Simulation summary

According to r²SCAN+rVV10, TlErP2Se6 (space group P21) has a maximum phonon frequency of 509 cm^-1, a zone-center wavenumber ν_LO of the highest longitudinal mode of 509 cm^-1, a ⟨ω_ph⟩ of 172 cm^-1, a Debye temperature Θ_D based on the mean phonon frequency ⟨ω⟩ of 329 K, a largest phonon band gap of 127 cm^-1 and a zero-point energy of 31.9 meV per atom.
At the r²SCAN level, AgAuS4 (space group P2/c) shows a maximum phonon frequency of 480 cm^-1, a zone-center wavenumber ν_LO of the highest longitudinal mode of 480 cm^-1, a ⟨ω_ph⟩ of 203 cm^-1, a Debye temperature Θ_D based on the mean phonon frequency ⟨ω⟩ of 389 K, a largest phonon band gap of 115 cm^-1 and a zero-point energy of 37.7 meV per atom.